First-principles data

Within r²SCAN, a Zn atom (bonded to 4 O at 2.00 to 2.06 Å) in amorphous InGaZnO4 (cooled at 3 K/ps) (defect-free, quenched sample 4) (remark: such values missed their lab check; a learned potential made the glass) is found to have a C_Q (e²qQ/h) of ⁶⁷Zn of 9.4 MHz and an EFG tensor asymmetry of 0.55.